Simulation summary

Task: estimate the HSE06 on r2SCAN geometries result for an In atom (neighbours O at 2.10, 2.12, 2.16, 2.16, 2.18 and 2.59 Å; nearest metal Zn at 2.90 Å; 2.96 Å from the defect) at interstitial H (charge +1; as a hydroxyl; nearest metals Ga at 2.4 Å, Zn at 2.4 Å, Zn at 2.7 Å, In at 3.0 Å and In at 3.2 Å) in amorphous In-Ga-Zn oxide (In:Ga:Zn = 3:1:1) (remark: such values missed their lab check, which had only other elements; a learned potential made the glass).
Answer: ¹¹⁵In nuclear quadrupole coupling constant (C_Q) 155 MHz and asymmetry η_Q of the quadrupole coupling tensor 0.43

Q: What does r2SCAN ΔSCF give for an O atom (of a hydroxyl; neighbours In at 2.14 Å (which has 5 O), In at 2.28 Å (5 O), In at 2.34 Å (6 O); H at 1.027 Å; 1.03 Å from the defect) at interstitial H (charge +1; as a hydroxyl; nearest metals In at 2.6 Å, In at 2.7 Å, In at 2.7 Å, In at 2.9 Å and In at 2.9 Å) in In2O3 in the amorphous phase (remark: a learned potential made the glass; without the cell's charged background, about 0.2 eV higher per unit of positive charge)?
A: The O 1s core-level shift (CLS) from the mean O binding energy in the pristine film is 1.20 eV.

Task: estimate the rev-vdW-DF2//r2SCAN+rVV10 result for the reaction Al* + 3 F* + 2 Hdmae(g) → Al vacancy + AlF(dmae)2(g) + 2 HF(g) (dmae = 2-dimethylaminoethoxide) at a top Al atom (originally bonded to 3 F and 3 O) on fluorinated α-Al2O3(0001), with 10.2 F per nm² (in a rebuilt form of the surface, 1.37 nm² cell) (remark: r2SCAN+rVV10 missed its lab check on which materials etch; the surface has many rebuilt forms, and lower ones may exist).
Answer: ΔE_rxn per atom removed (overall reaction) 3.21 eV

Task: estimate the r2SCAN result for a pair made of a missing O atom and S incorporated on the O sublattice in beta-gallia (C2/m) (on O bonded to 3 Ga at 1.91 Å on average and O bonded to 4 Ga at 2.01 Å on average, magnetization 1 μB per cell at charge +3 and 0 μB per cell at charge +2) (remark: one charge is never the lowest (negative U); the same atoms are lower as another defect; the pair isn't bound at some charges; one charge would lose its carrier to a band; the host also self-traps holes; such barriers missed their lab check, and real ones can be far lower).
Answer: classical hole-capture energy barrier from the crossing of the configuration-coordinate curves, initial charge +2 0.41 eV

Q: What does HSE06 on r2SCAN geometries give for an O atom (bonded to 2 Ga and 2 Zn; 3.50 Å from the defect) at an O vacancy with one H 2.9 Å away (charge -1; as H on metal; the missing O was bonded to 1 Ga and 3 Zn; the metals nearest to the vacant site are Zn at 1.7 Å, Ga at 1.7 Å, Zn at 1.7 Å, Zn at 2.6 Å and Zn at 2.9 Å) in amorphous In-Ga-Zn oxide (In:Ga:Zn = 1:3:6) (remark: such values missed their lab check; a learned potential made the glass; metals trap two of the electrons, and in HSE06 such forms are almost never as stable as charge +1)?
A: The ¹⁷O C_Q is 1.94 MHz.

Task: estimate the HSE06 result for Hg incorporated on the Si sublattice in low quartz (silicon dioxide) (charge -1, spin 1/2, about C2 symmetry, nucleus: Si with 4 O at 1.60 to 1.62 Å, 6.23 Å from the atom with the most spin, mean of 2 alike).
Answer: N↑ − N↓ in the atom's Voronoi cell 0.001 electrons

Q: What does RPBE on rescaled rev-vdW-DF2 geometries give for Ir in place of one Rh atom in the top plane of the Rh(100) surface (remark: the same calculation in rev-vdW-DF2 missed its lab check on pure metals)?
A: The substitution energy of Ir for Rh relative to bulk Ir and bulk Rh is 0.21 eV and the segregation energy relative to the equivalent site 3.7 Å below the surface (negative if this site is favored) is 0.26 eV.

Task: estimate the r2SCAN + a Boltzmann size-effect model result for YCoGe2 (Cmcm) ((010) single crystal, transport along [001], fully diffuse surface scattering (p = 0)) (remark: not checked against measurements; its bulk resistivity comes from a calculation that missed its lab check).
Answer: thin-film resistivity at 295 K and 5 nm thickness 18.4 micro-ohm cm, thin-film resistivity at 295 K and 10 nm thickness 16.2 micro-ohm cm and thin-film resistivity at 295 K and 20 nm thickness 15.1 micro-ohm cm

Q: What does ωB97X-D3(BJ) give for the transition state of the gas-phase protolysis Ti(CH3)2Cp2 + HCOOH → Ti(HCOO)(CH3)Cp2 + CH4 (singlet reaction channel)?
A: The imaginary frequency ν‡ (absolute value) is 1077 cm^-1 and the Hirshfeld partial charge summed over the first reactant's atoms is 0.35 e.

Task: estimate the PBEsol result for the band of the Si-N stretch of NH2 bonded to Si (3 modes per cell) at the reacting site before the step N-H* + SiMe3(NMe2) → N-SiMe3* + HNMe2 on NH2/H-terminated Si(100)-(2×1) (one of each per dimer, all NH2 on the same side of the dimer row) (1.2 nm² supercell).
Answer: mean internuclear distance r of the bonds taking part in the stretch 1.751 Å

Q: What does PBEsol ΔSCF on r2SCAN+rVV10 geometries give for a C atom (bonded to 2 H, N and C; one of 2 alike) of intact adsorbed SiMe3(NEt2) on bare W(110) (coverage 0.88 per nm²) (remark: its lab check passed, but had no case like this)?
A: The E_B(C 1s) (E_F = 0, calibrated to one experimental line) is 285.84 eV.

Q: What does DD-r2SCAN give for Au incorporated on the Hf sublattice in ordered Hf0.5Zr0.5O2 (Pc) (net spin moment: 1 μB for charge 0, 0 μB for charge -1) (remark: such values missed their lab check)?
A: The relaxation energy in charge state 0, from the equilibrium geometry of charge state -1 is 1.15 eV, the Huang–Rhys factor for lattice relaxation after the charge-state change -1 → 0, evaluated in charge state 0 is 32, the effective phonon energy at charge 0, 0/-1 configuration coordinate is 31 meV, the relaxation energy in charge state -1, from the equilibrium geometry of charge state 0 is 1.19 eV, the Huang–Rhys factor for lattice relaxation after the charge-state change 0 → -1, evaluated in charge state -1 is 39 and the effective phonon energy at charge -1, 0/-1 configuration coordinate is 25 meV.

Q: What does r2SCAN+rVV10 give for a shorted metal-ferroelectric-metal structure of Pca2_1 Hf0.5Zr0.5O2(001) with O-terminated RuO2(100) as top and bottom electrodes (8 cation planes thick, ordered alloy, rutile RuO2 strained to fit the film, abrupt single-domain model, polarization counted from cubic fluorite, with 1 O added for each outermost cation at its top interface, polarized toward the top interface) (remark: not checked against measurements; carriers spilled into the film in r2SCAN+rVV10, so barriers and fields reflect a pinned band edge, not the interface)?
A: The P_⊥(mid-film)/P_⊥(bulk) is 124 %.

Task: estimate the LAK on r2SCAN geometries result for C-doped BAs (F-43m, 5.7×10²⁰ cm⁻³, 1.56% of B sites substituted) (periodic dopants in charge state q = 0, undoped lattice parameters from r2SCAN, w/o SOC) (remark: not checked against measurements; its carriers are neither clearly free nor bound).
Answer: doping-induced energy shift of the bottom level of the split CB edge manifold -0.121 eV, unfolded spectral weight of the lowest component of the split conduction band minimum 61 %, doping-induced shift of the second-lowest level of the split conduction band edge -0.004 eV, spectral weight of the second-lowest level of the split conduction band edge 29 %, doping-induced shift of the third-lowest sublevel of the split conduction band edge 0.483 eV and spectral weight of the third-lowest split conduction-band-edge level 9 %

Q: What does r2SCAN with half a core hole give for an O atom (neighbours Zn at 2.09 Å (which has 4 O), In at 2.22 Å (5 O), In at 2.23 Å (5 O), In at 2.34 Å (7 O)) in amorphous In-Ga-Zn oxide (In:Ga:Zn = 2:1:2) (defect-free, quenched sample 5, 1 eV broadening, energy scale calibrated to ZnO's measured peak) (remark: such values missed their lab check; a learned potential made the glass)?
A: The photon energy at which the O K-edge absorption cross section first reaches 0.25 Mb is 531.23 eV, the O K-edge XAS centroid (528–548 eV) is 538.05 eV, the 1st peak energy in O K-XANES (of 3 peaks) is 533.1 eV, the position of the 2nd of 3 oxygen K-edge absorption peaks is 536.6 eV and the O K-edge absorption peak energy (3rd of 3 peaks) is 539.2 eV.

Task: estimate the r2SCAN result for the Se vacancy at the Zn core of the 30° Shockley partial in ZnSe (F-43m) (Burgers vector 1/6⟨112⟩, line along ⟨110⟩, glide plane (111), core structure: glide set, unreconstructed, one defect per 16.0 Å of line) (remark: this method missed its lab check in Si).
Answer: E_b to the dislocation (E_b > 0 attractive), E_F at midgap, q_core = 0, q_bulk = +2 0.64 eV, dislocation binding energy of the defect with charge +2, positive if attractive -0.43 eV and dislocation binding energy of the defect with charge 0, positive if attractive 0.85 eV

Q: What does r2SCAN ΔSCF on r2SCAN+rVV10 geometries give for a surface Zn atom (bonded to 3 O, and to Cl of the adsorbate; 1.6 Å below the adsorbate-free surface's top heavy atom) beside reacted SiMe3Cl (split into C3H10OSi (with OH from the slab, with no bond to the surface) and Cl (on Zn)) on hydroxylated wurtzite ZnO(10-10) with 3.0 terminal OH, 3.0 bridging OH and 3.0 H2O per nm² (coverage 0.75 × 10¹⁴ cm⁻²) (remark: its lab check passed, but had no case like this; its calibration, in a metal, may not carry over; other products may be lower)?
A: The Zn 2p3/2 core-level binding energy (CLBE, from the surface's pre-adsorption vacuum level, aligned to one measured peak) is 1026.28 eV.

Q: What does ωB97M-V/SMD//B3LYP-D4 with no outer waters give for the monocation [Zr(C2O4)(OH)(H2O)4]⁺ in water solution (pentagonal bipyramidal, singlet, ligand bound by 2 carboxyl O; ligand, in any protonation state: oxalate)?
A: The intrinsic atomic orbital (IAO) charge of the Zr atom is 1.78 e, the net IAO partial charge on the bound oxalate is -1.31 e, the average net charge per water ligand from IAO population analysis is 0.21 e, the IAO charge on the hydroxide ligand is -0.31 e and the max q_IAO(H) is 0.449 e.

Q: What does LAK on r2SCAN geometries give for an O atom (bonded to 4 Zn; 3.19 Å from the defect) at interstitial H (charge +1; as a hydroxyl; nearest metals Zn at 2.3 Å, Zn at 2.3 Å, Zn at 2.5 Å, Zn at 2.6 Å and Zn at 2.6 Å) in a-GaZnO (Ga:Zn = 1:5) (remark: such values missed their lab check; a learned potential made the glass)?
A: The ¹⁷O C_Q is 2.76 MHz.

Task: estimate the LC-ωPBE-D3(BJ)/SMD//B3LYP-D4 result for the aqueous cleavage of the Si-O bond of SiF3-OAl(OH)3⁻ (a cluster model of a silicate of Al) by water (helped by H3PO4) (3 added explicit waters, c(etchant) = 1 mol/L, associative path instead of the lowest path located) (remark: this method missed its lab check; the metal has fewer neighbors than in many solids, so may react far more easily than its film; the metal may hold too few waters; forms with a further bridge, which can be much lower, were left out).
Answer: Gibbs energy of activation at 25 °C taken as the largest increase from the reactants or any preceding minimum 47.1 kJ mol⁻¹

Task: estimate the HSE06 result for a pair made of Sc incorporated on the Hf sublattice and N incorporated on the O sublattice in o-hafnium dioxide (Pca21) (ground-state structure at each charge state q) (remark: the supercell may bias an open shell's anisotropy; not checked against measurements).
Answer: Fermi level above E_V at which the stable charge state changes between +3 and +2, for a hydrostatic volume change of -1.5% 1.436 eV, Fermi level above E_V at which the stable charge state changes between +3 and +2, for a hydrostatic volume change of +1.5% 1.588 eV, (+3/+2) charge transition level above the VBM at -2% biaxial strain in the (001) plane 1.361 eV, (+3/+2) charge transition level above the VBM at +2% biaxial strain in the (001) plane 1.657 eV, ε(+3/+2) − E_VBM under [100] uniaxial stress at -1% strain 1.443 eV and ε(+3/+2) − E_VBM under [100] uniaxial stress at +1% strain 1.574 eV

Task: estimate the r2SCAN result for Ga incorporated on the Zr sublattice in m-zirconium oxide (total magnetization (μB): 2 for q = +1, 1 for q = 0, metastable minimum for q = 0) (remark: the same atoms are lower as another defect).
Answer: mass-weighted lattice relaxation ΔQ between the +1 and 0 charge states 2.72 amu^½ Å and maximum displacement of any atom between the q = +1 and q = 0 geometries 0.24 Å

Q: What does harmonic transition-state theory on optB88-vdW//rev-vdW-DF2 give for the step HCOOH* → HCOO* + H* on p-cymene-precovered Ru(10-15) (0.6 p-cymene/nm²) (1.69 nm² cell, cymene: p-cymene) (remark: the same calculation in rev-vdW-DF2 missed its lab check on clean surfaces' barriers; the search may have missed a lower arrangement of the layer; any barrier to entering the layer is left out)?
A: The common logarithm of the reaction probability per surface collision from the gas phase at 300 °C, layer blocking not included is 0.0.

Q: What does r2SCAN on HSE06 geometries give for Ag incorporated on the Si sublattice in 3C-carborundum (3C polytype, charge 0, spin 3/2, about Td symmetry, nucleus: Si with 4 C at 1.89 Å, 5.34 Å from the atom with the most spin, mean of 12 alike) (remark: the isotropic part lacks core polarization)?
A: The isotropic hyperfine constant a(²⁹Si) is 0.51 MHz and the anisotropic ²⁹Si hyperfine constant b (A∥ = a + 2b) is -0.04 MHz.